Simulation summary

wurtzite GaN (space group P63mc), vacancy of Ga next to interstitial F, charge -1, spin 1/2, about C1 symmetry, nucleus: Ga with 4 N at 1.91 to 1.96 Å, 1.91 Å from the atom with the most spin; r²SCAN on HSE06 geometries; nuclear quadrupole coupling constant (NQCC) of gallium-69: 14.4 MHz; spin density integrated over the atom's Voronoi cell: -0.006 electrons
β-Ga2O3 (space group C2/m), C on O's site next to a vacancy of O, charge +1, spin 1/2, on the O site with 3 Ga at a mean 1.91 Å and the O site with 4 Ga at a mean 2.01 Å, about Cs symmetry, nucleus: Ga with 4 O at 1.79 to 2.04 Å, part of the defect, 4.96 Å from the atom with the most spin; PBEsol on HSE06 geometries (remark: this charge is never the stable one); nuclear quadrupole coupling constant (NQCC) of gallium-69: 58.5 MHz; spin density integrated over the atom's Voronoi cell: 0.000 electrons